DD-RSH-CAM gives carbon replacing arsenic (C_As) in zinc-blende gallium arsenide in #216 a closest carbon–gallium distance, charge state -1 of 2.06 angstrom and a displacement of C from the lattice site in charge state -1 of 0.01 angstrom.
r²SCAN gives C on P's site in zinc-blende GaP in F-43m a closest carbon–gallium distance, charge state -1 of 2.05 angstrom and a displacement of C from the lattice site in charge state -1 of 0.01 angstrom.